At the rev-vdW-DF2 level, antimony substituting for zirconium in 1T-ZrTe2 (#164) (1 in 9) shows an energy of substitution of 2.92 eV. According to MACE-MPA-0 (machine-learned potential), rhenium substituting for silicon in eulytite (Bi4Si3O12) (1 in 6) has an energy of substitution of 5.51 eV. According to PET-OMAD-S (machine-learned potential), iodine substituting for tellurium in trigonal Pb2 Se2 Sn1 Te1 (#164) (1 in 4) has an energy of substitution of -0.18 eV. At the hybrid DFT (HSE06) level, lead substituting for magnesium in hexagonal Mg2 Pd3 Sn3 (#193) (1 in 8) shows an energy of substitution of 1.41 eV. According to DFT-PBEsol, bromine substituting for selenium (site 3 of 4) in triclinic Ru1 Se4 W2 (#2) (1 in 16) has an energy of substitution of 0.54 eV. According to r2SCAN+SOC, aluminum substituting for zinc (next to 2 Zn) in triclinic Ga1 Sr3 Zn3 (#2) (1 in 12) (remark: doubtful: it includes the strain energy of another functional's geometry) has an energy of substitution of 0.03 eV. According to MS-B86bl, tungsten substituting for indium in inverse perovskite Sc3InN (1 in 8) (remark: doubtful: it includes the strain energy of another functional's geometry) has an energy of substitution of 3.01 eV. At the DFT (r2SCAN) level, rubidium substituting for potassium (site 1 of 2) in monoclinic K2 Pb1 Se4 Zr1 (#10) (1 in 8) shows an energy of substitution of -0.02 eV. According to r2SCAN+rVV10+SOC, Cd substituting for Pt in PtN2 (Pa-3) (1 in 16) has an energy of substitution of 2.64 eV. According to r2SCAN+D3(BJ)-ATM, carbon substituting for nitrogen in tetragonal N1 Pd1 V1 Zr2 (#123) (1 in 6) (remark: doubtful: the cells may be in different spin or electronic states, so their differences needn't come from the stated change) has an energy of substitution of 1.20 eV. According to vdW-DF2, selenium substituting for germanium in zinc-blende Si0.5Ge0.5 (1 in 27) (remark: doubtful: it includes the strain energy of another functional's geometry) has an energy of substitution of 1.45 eV. At the hybrid DFT (HSE06) level, bismuth substituting for gallium in SC16 GaAs (#205) (1 in 16) (remark: doubtful: it includes the strain energy of another functional's geometry) shows an energy of substitution of 1.36 eV. According to hybrid DFT (HSE06), substitutional strontium (11-fold site) in omega-phase Ti (1 in 36) has an energy of substitution of 3.96 eV. According to PET-MAD-S 1.6+D3(BJ) (machine-learned potential), Pt substituting for Au in AuCuIn2Te4 (I-4) (1 in 5) has an energy of substitution of 0.33 eV. At the PET-OMat-S (machine-learned potential) level, Sb substituting for Se in Cu2ZnSnSe4 (I-42m) (1 in 16) shows an energy of substitution of 1.28 eV. According to DFT (LDA), cadmium substituting for gallium in zinc-blende GaN (1 in 16) (remark: doubtful: it includes the strain energy of another functional's geometry) has an energy of substitution of 3.74 eV. At the DFT-PBEsol level, selenium substituting for zinc (site 2 of 5) in monoclinic S1 Zn1 (#8) (1 in 15) shows an energy of substitution of 3.43 eV. At the DFT-PBEsol level, titanium substituting for tantalum (site 2 of 2) in tetragonal C5 Ta4 Zr1 (#139) (1 in 20) shows an energy of substitution of -0.80 eV. According to DFT-PBEsol, Zn substituting for Al in LuAuAl (P31m) (1 in 9) has an energy of substitution of 0.45 eV. According to DFT-PBEsol, hafnium substituting for tungsten (next to 11 Pd and 1 W) in orthorhombic Pd13 W3 (#38) (1 in 6) has an energy of substitution of -2.63 eV. At the r2SCAN+SOC level, Y substituting for La in La2Pt6PdB (R-3m) (1 in 8) (remark: doubtful: it includes the strain energy of another functional's geometry) shows an energy of substitution of 0.18 eV. According to DFT-PBEsol, Ag substituting for Pt in Cs2PtH4 (P42/mnm) (1 in 4) has an energy of substitution of 2.88 eV. At the hybrid DFT (HSE06) level, Ga substituting for Ge (site 4 of 6) in SnGe3Si (Cm) (1 in 18) (remark: doubtful) shows an energy of substitution of 0.25 eV. According to hybrid DFT (HSE06), aluminum substituting for tin (site 2 of 2) in rhombohedral Bi1 O6 Sn2 Ta1 (#146) (1 in 8) (remark: doubtful: it includes the strain energy of another functional's geometry) has an energy of substitution of -0.92 eV.